DFT-HSE06 run on substitutional Si on the S site in freestanding 1T-ZrS₂ monolayer (remark: a charge is only barely stable; such values missed their lab check) finished: (2-/0) thermodynamic transition level above the valence band edge = 1.95 eV, (2-/0) thermodynamic transition level below the conduction band edge = 0.11 eV, ε(0/-2) vs. vacuum = -5.16 eV
DD-r2SCAN run on zinc-blende InP (F-43m), Ta on In's site, in its lowest form at each charge finished: (0/1+) thermodynamic transition level above the valence band edge = 0.91 eV, dε(+1/0)/dP, referenced to the VBM = -9 meV/GPa, pressure coefficient of the depth of the (+1/0) charge transition level below the conduction band edge = 96 meV/GPa
DFT-HSE06 run on substitutional Si on the Se site in freestanding 1T-SnSe₂ monolayer (remark: the carrier is lower when delocalised; the same atoms are lower as another defect; one charge is never the lowest in HSE06 (negative U); such values missed their lab check) finished: (1-/0) thermodynamic transition level above the valence band edge = 2.05 eV, (1-/0) thermodynamic transition level below the conduction band edge = -0.53 eV, ε(0/-1) vs. vacuum = -4.53 eV
r2SCAN with HSE06 band edges run on InAlP₂ (P4̄m2), interstitial chromium atom (remark: a lower state may be missing; less sure for a partly filled d or f shell; a charge may not be stable) finished: (1+/2+) thermodynamic transition level above the valence band edge = 0.28 eV, (1+/2+) thermodynamic transition level below the conduction band edge = 1.99 eV
r2SCAN+rVV10 with HSE06 band edges run on orthorhombic antimony(III) selenide (Pnma), interstitial silver atom (remark: a lower state may be missing; less sure for a partly filled d or f shell; a charge may not be stable) finished: (1+/3+) thermodynamic transition level above the valence band edge = 0.23 eV, (1+/3+) thermodynamic transition level below the conduction band edge = 1.18 eV
DD-RSH-CAM run on Ga₃AlP₄ (P4̄3m), nickel-for-gallium substitution, an ordered alloy (remark: less sure for a partly filled d or f shell; this method missed its lab check) finished: (1-/0) thermodynamic transition level above the valence band edge = 0.22 eV, (1-/0) thermodynamic transition level below the conduction band edge = 2.16 eV
DFT-r2SCAN run on alpha-Al2O3 (R-3c), interstitial Mo, net spin 3 μB at charge +3 and 2 μB at charge +2 (remark: the same atoms are lower as another defect; this method missed its lab check) finished: (2+/3+) thermodynamic transition level above the valence band edge = 2.15 eV, (2+/3+) thermodynamic transition level below the conduction band edge = 5.00 eV
HISS run on diamond cubic elemental silicon (Fd3̄m), complex formed by a tin substitutional and a nitrogen substitutional, net spin 0 μB at charge +1 and 1 μB at charge 0 (remark: this method missed its lab check) finished: (0/1+) thermodynamic transition level above the valence band edge = 0.86 eV, (0/1+) thermodynamic transition level below the conduction band edge = 0.56 eV
DFT-HSE06 run on rhombohedral antimony tritelluride (R3̄m), platinum-for-antimony substitution (remark: an unsure finite-size correction; spin-orbit coupling matters here, and is left out; less sure for a partly filled d or f shell; a lower state may be missing; a charge may not be stable; this method missed its lab check) finished: (1-/1+) thermodynamic transition level above the valence band edge = 0.11 eV, (1-/1+) thermodynamic transition level below the conduction band edge = 0.37 eV
dielectric-dependent range-separated hybrid r2SCAN run on Al/arsenene (adatom on a free-standing β-phase monolayer) (remark: such values missed their lab check) finished: (0/1+) thermodynamic transition level above the valence band edge = 1.53 eV, (0/1+) thermodynamic transition level below the conduction band edge = 1.56 eV, ε(+1/0) vs. vacuum = -4.77 eV, (1-/0) thermodynamic transition level above the valence band edge = 2.25 eV, (1-/0) thermodynamic transition level below the conduction band edge = 0.83 eV, ε(0/-1) vs. vacuum = -4.04 eV
r2SCAN with HSE06 band edges run on hafnium zirconate (P2₁), interstitial iron atom, an ordered alloy (remark: a lower state may be missing; less sure for a partly filled d or f shell; a charge may not be stable; the host's gap may be too narrow) finished: (0/1+) thermodynamic transition level above the valence band edge = 4.17 eV, (0/1+) thermodynamic transition level below the conduction band edge = 1.54 eV, (1-/0) thermodynamic transition level above the valence band edge = 4.28 eV, (1-/0) thermodynamic transition level below the conduction band edge = 1.42 eV
DFT-HSE06 run on MgO (Fm-3m), Pd on Mg's site, net spin 1 μB at charge -1 and 0 μB at charge -2 finished: (2-/1-) thermodynamic transition level above the valence band edge = 5.82 eV, (2-/1-) thermodynamic transition level below the conduction band edge = 0.71 eV
DD-r2SCAN run on beta-carborundum, complex formed by a vacancy on the silicon sublattice and a boron-for-silicon substitution, in its lowest form at each charge (remark: the spin is unsure; the pair may not be bound; not checked against measurements) finished: (2-/1-) thermodynamic transition level above the valence band edge = 2.02 eV, dε(-1/-2)/dP, referenced to the VBM = -4 meV/GPa, pressure coefficient of the depth of the (-1/-2) charge transition level below the conduction band edge = 2 meV/GPa
G0W0@r2SCAN + r2SCAN relaxation energies run on dysprosium(III) oxide (Ia3̄), palladium-for-dysprosium substitution, on the 8a site with 6 O neighbours at a mean 2.28 Å (remark: less sure for a partly filled d or f shell; the host's gap may be too narrow; not converged with the cell's size; not checked against measurements) finished: (0/1+) thermodynamic transition level above the valence band edge = 2.41 eV
DD-RSH-CAM run on Al7BN8 (Cm), interstitial Li, an ordered alloy (remark: a lower state may be missing; the carriers may be the host's own; this method missed its lab check) finished: (0/1+) thermodynamic transition level above the valence band edge = 4.49 eV, (0/1+) thermodynamic transition level below the conduction band edge = 1.40 eV
r2SCAN+rVV10 with HSE06 band edges run on Al2SbAs (P-4m2), H on As's site, an ordered alloy (remark: spin-orbit coupling matters here, and is left out; a lower state may be missing) finished: (0/2+) thermodynamic transition level above the valence band edge = 0.37 eV, (0/2+) thermodynamic transition level below the conduction band edge = 0.96 eV